Computed values

At the rev-vdW-DF2 level, the band of the Si-O stretch of OH bonded to Si (mixed with the motion of the slab's own bonds; the higher in wavenumber of 2 such; 2 modes per cell) at the reacting site before the step O-HfCl3* + N2H4 → O-HfCl2(NHNH2)* + HCl (earlier: HfCl4 binds at O-H and loses Cl as HCl) on low-cristobalite SiO2(101) (single-silanol coverage: 4.9 nm⁻²) (A_cell = 1.6 nm²) shows a mean length of the stretching bonds of 1.629 Å. At the r2SCAN+rVV10 level, the band of the antisymmetric C-H stretch of CH3 bonded to Ga (2 modes per cell) at the reacting site after the step GaMe3 → GaMe2* + Me* on bare Mo(110) (1.1 nm² cell) (remark: the product may have lower forms) shows a mean length of the stretching bonds of 1.092 Å and a Cartesian force constant between the bond's two atoms (along the bond) of 30.7 eV/Å². According to r2SCAN+rVV10, the band of the O-H stretch of hydrogen-bonded OH bonded to two Zn (the higher in wavenumber of 2 such; one mode per cell) at the reacting site after the step O-MoO2Cl* + H2O → O-MoO2(OH)* + HCl (earlier: MoO2Cl2 binds at O-H and loses Cl as HCl) on amorphous InGaZnO4 surface model (OH coverage = 6.9 nm⁻²) (A_cell = 1.2 nm²) (remark: one small patch, and a learned potential made the glass; the product may have lower forms) has a mean length of the stretching bonds of 0.965 Å, a Cartesian force constant between the bond's two atoms (along the bond) of 48.0 eV/Å² and a hydrogen-bond length from H to O of 2.17 Å. According to rev-vdW-DF2, the band of the Ru-C stretch of C bonded to O and Ru (one mode per cell) at the reacting site after the step W(CO)6 → W(CO)5* + CO* on bare Ru(0001) (1.0 nm² cell) (remark: the product may have lower forms) has a mean length of the stretching bonds of 1.894 Å. At the r2SCAN+rVV10 level, the band of the Ta-Cl stretch of Cl bonded to Ta (one mode per cell) at the reacting site after the step O-H* + TaCl5 → O-TaCl4* + HCl on hydroxylated monoclinic HfO2(-111), with 2.3 terminal OH and 2.3 bridging OH per nm² (1.3 nm² cell) (remark: the product may have lower forms) shows a mean length of the stretching bonds of 2.326 Å and a Cartesian force constant between the bond's two atoms (along the bond) of 11.8 eV/Å². According to DFT (PBEsol), the band of the As-H stretch of AsH2 bonded to Ge (2 modes per cell) at the reacting site after the step AsH3(g) → AsH2* + H* (at the two atoms of one dimer (bare Ge and bare Ge)) on clean Si(001)-2×1, with its top two layers of Ge (A_cell = 2.4 nm²) (remark: the product may have lower forms) has a mean length of the stretching bonds of 1.541 Å. At the DFT (PBEsol) level, the band of the antisymmetric N-H stretch of weakly hydrogen-bonded NH2 bonded to Si (one mode per cell) at the reacting site after the step N-H* + HfCl4 → N-HfCl3* + HCl on NH2/NH-terminated amorphous Si3N4 (4.3 NH2/nm², 4.3 NH/nm²) (A_cell = 1.2 nm²) (remark: one small patch, and a learned potential made the glass; the product may have lower forms) shows a mean length of the stretching bonds of 1.023 Å. At the r2SCAN+rVV10 level, the band of the Ge-H stretch of GeH bonded to three Ge (3 modes per cell) at the reacting site after the step BH3(g) → BH2* + H* (at two bonded surface atoms (bare Ge and bare Ge)) on otherwise hydrogen-terminated Ge(110) surface (A_cell = 1.4 nm²) (remark: the product may have lower forms) shows a mean length of the stretching bonds of 1.542 Å and a Cartesian force constant between the bond's two atoms (along the bond) of 14.9 eV/Å².